platinum dialuminide [Fm-3m, No. 225], cleavage fracture on (100) planes, fluorite-type structure, with a stepped cut in a cell of 4.17 × 8.34 Å by PBEsol on rescaled r²SCAN geometries (remark: not checked against measurements) → relaxed W_sep (two-surface total, lowest-energy r2SCAN geometry found) 3.43 J/m2